Simulation summary

BiCd2PaO6 in R3; DFT (r2SCAN); energy offset between the first and second valence bands: 0.85 eV
NaMgHgF5 in #15; DFT (r2SCAN); energy offset between the first and second valence bands: 0.00 eV
LiAgHgBr4 in #74; r2SCAN+rVV10; energy offset between the first and second valence bands: 0.00 eV
FrNbF6 in #132; DFT (r2SCAN); energy offset between the first and second valence bands: 0.00 eV
C10H12ClNO3 in P21; r2SCAN+rVV10; energy offset between the first and second valence bands: 0.00 eV
Ba3As2 in #122; r2SCAN+rVV10; energy offset between the first and second valence bands: 0.00 eV
C6H2Ag2N2O4 in #78; r2SCAN+rVV10; energy offset between the first and second valence bands: 0.00 eV
YAgW2O8 in #2; DFT (r2SCAN); energy offset between the first and second valence bands: 1.16 eV
cubic SrTiO3 in #221; DFT (r2SCAN); energy offset between the first and second valence bands: 0.00 eV
TlSmP2Se6 in #4; r2SCAN+rVV10; energy offset between the first and second valence bands: 0.09 eV
BaSCl in Immm; r2SCAN+rVV10; energy offset between the first and second valence bands: 0.01 eV
KLiCN2 in #13; DFT (r2SCAN); energy offset between the first and second valence bands: 0.09 eV
Li10N3At in #187; DFT (r2SCAN); energy offset between the first and second valence bands: 0.19 eV
Rb2PtCl4F2 in #139; r2SCAN+rVV10; energy offset between the first and second valence bands: 0.00 eV
Ti2Pt2AlSb in I-42d; DFT (r2SCAN); energy offset between the first and second valence bands: 0.00 eV
Cs2NaLuBi2 in #72; r2SCAN+rVV10; energy offset between the first and second valence bands: 0.53 eV
C6H11N9O10 in P21; r2SCAN+rVV10; energy offset between the first and second valence bands: 0.01 eV
C14H14CdN2O5S2 in #15; r2SCAN+rVV10; energy offset between the first and second valence bands: 0.00 eV
RbCaErBr6 in P-31c; r2SCAN+rVV10; energy offset between the first and second valence bands: 0.00 eV
CsRb2YBr6 in P21/c; r2SCAN+rVV10; energy offset between the first and second valence bands: 0.00 eV
Ba3MoN4 in #61; DFT (r2SCAN); energy offset between the first and second valence bands: 0.00 eV
orthorhombic BiB3O6; DFT (r2SCAN); energy offset between the first and second valence bands: 0.00 eV
C32H26N2O2S4 in P-1; r2SCAN+rVV10; energy offset between the first and second valence bands: 0.75 eV
RbCu2SbBr6 in #148; r2SCAN+rVV10; energy offset between the first and second valence bands: 0.00 eV
Tl4RhSbCl12 in #123; r2SCAN+rVV10; energy offset between the first and second valence bands: 0.00 eV
K2PrSmS4 in #10; r2SCAN+rVV10; energy offset between the first and second valence bands: 0.00 eV
K5HF4 in #12; DFT (r2SCAN); energy offset between the first and second valence bands: 2.81 eV
RaIr4S8 in #12; DFT (r2SCAN); energy offset between the first and second valence bands: 0.18 eV
ordered Sr0.5Ca0.5Al2O4 in #44; DFT (r2SCAN); energy offset between the first and second valence bands: 0.03 eV
MgSiO3 perovskite; DFT (r2SCAN); energy offset between the first and second valence bands: 0.02 eV
Pt(NH3)2(NO2)2 in #12; r2SCAN+rVV10; energy offset between the first and second valence bands: 0.16 eV
Ca3C3Te in #187; DFT (r2SCAN); energy offset between the first and second valence bands: 0.00 eV